orthorhombic Sc2Rh2Ga (Immm) by r2SCAN → K0 134 GPa
monoclinic Cs2NdSmSe4 (P2/m) by r²SCAN+rVV10 → cell volume per atom 33.7 A^3/atom
monoclinic In2(BF4)F (Cm) by r²SCAN+rVV10 → shortest B–F distance 1.39 Å, shortest In–F distance 2.15 Å
triclinic Na2NiZr(P2O7)2 (P1) by r²SCAN+U → cell volume per atom 12.0 A^3/atom
PaI4Cl (I4/m) by r²SCAN+rVV10 → electron effective mass along [001] 3.5 m_e
cubic La3Ir4Sn4 (I-43m) by r2SCAN → calculated band-gap energy 0.00 eV
monoclinic Rb2NaCo(CN)6 (P2_1/c) by r2SCAN → K0 21 GPa
monoclinic Rb2Cd2TeO6 (C2/m) by r2SCAN → calculated min. direct gap (incl. SOC) 2.32 eV
tetragonal MnPt5Zn2 (I4/mmm) by r2SCAN → D(EF) 0.59 per eV per atom
tetragonal Nb2Pd9Sb (P4/mmm) by r2SCAN → orbital-resolved DOS at EF for Nb 4d (eV⁻¹ per Nb atom) 1.03, orbital-resolved DOS at EF for Pd 4d (eV⁻¹ per Pd atom) 0.25, orbital-resolved DOS at EF for Sb 5s (eV⁻¹ per Sb atom) 0.013, orbital-resolved DOS at EF for Sb 5p (eV⁻¹ per Sb atom) 0.91
trigonal KPbAsCl6 (P312) by r²SCAN+SOC → SOC-induced valence-band spin splitting 0.00 meV, CB spin splitting 0.00 meV
rhombohedral TlDyS2 (R-3m) by r²SCAN+rVV10 shifted to the HSE06 gap → n∞ 2.59, high-frequency relative permittivity 6.70, n(589 nm) 2.77, long-wavelength birefringence 0.079, Δn at 589 nm 0.099, threshold energy for direct absorption of 1 per micrometer 3.23 eV
tetragonal La3MgPd2 (P4/mmm) by r2SCAN → wavelength of the reflectance dip 560 nm, R_min at the reflectivity dip 48 %
rhombohedral GeTe (R-3m) by r²SCAN+rVV10 → perceptual lightness L* 77, a* value -3, color parameter b* -3, metric chroma C*ab 5
tetragonal CeIrGe3 (I4mm) by r2SCAN → Drude plasma energy ħΩ_p 2.79 eV, Fermi-surface rms average of vF 4.51 ×10⁵ m/s, ρλ 29.8 ×10⁻¹⁶ Ω m², minimum plasma frequency 2.56 eV, largest principal plasma frequency 3.20 eV, figure of merit ρλ along the optimal transport axis 22.9 ×10⁻¹⁶ Ω m²
hexagonal Hf4Ti3 (P6_3/m) by r2SCAN → Drude plasma energy ħΩ_p 2.69 eV, Fermi-surface rms average of vF 2.64 ×10⁵ m/s, ρλ 19.5 ×10⁻¹⁶ Ω m², minimum plasma frequency 2.44 eV, largest principal plasma frequency 3.13 eV, figure of merit ρλ along the optimal transport axis 14.5 ×10⁻¹⁶ Ω m²
rhombohedral Y2MgVO6 (R-3) by r²SCAN+U → in-plane (ab) hole effective mass 8.2 m_e, hole effective mass along [001] 10 m_e
tetragonal Ba2Pt4In3Ge (P-4m2) by r2SCAN → average Bader volume of Ba 25.4 Å3, average Bader volume of Pt 27.0 Å3, average Bader volume of In 19.4 Å3, average Bader volume of Ge 19.6 Å3
tetragonal La2CoRuGe2 (P-4m2) by r2SCAN → EFG tensor eigenvalue Vzz for La -0.75 ×10²¹ V/m², η of the EFG at La 0.21, size of the La NMR quadrupolar coupling CQ 3.73 MHz, highest NQR transition frequency for La 0.795 MHz, EFG tensor eigenvalue Vzz for Co -6.02 ×10²¹ V/m², η of the EFG at Co 0.00
LaCu6Al6 (Immm) by r2SCAN → C_abs/V of a small sphere in water (400–700 nm) 13 μm²/μm³, C_abs/V of a small sphere in water (700–1350 nm) 5.0 μm²/μm³
cubic GaCr2Se4 (Fd-3m) by r2SCAN → EFG tensor eigenvalue Vzz for Ga 0.00 ×10²¹ V/m², EFG tensor eigenvalue Vzz for Cr -0.47 ×10²¹ V/m², η of the EFG at Cr 0.00, size of the Cr NMR quadrupolar coupling CQ 1.71 MHz, highest NQR transition frequency for Cr 0.856 MHz, EFG tensor eigenvalue Vzz for Se 18.4 ×10²¹ V/m²
tetragonal MgZrTi2N (P4/mmm) by r2SCAN → Re(ε) at 633 nm 2.5, ε2 at 633 nm 18
monoclinic Li3P11 (Cm) by r²SCAN+SOC → SOC-induced valence-band spin splitting 0.00 meV, CB spin splitting 4 meV
tetragonal Y2CuO4 (I4/mmm) by r²SCAN+U → average QTAIM charge of Y 2.22 e, average QTAIM charge of Cu 1.06 e, average QTAIM charge of O -1.37 e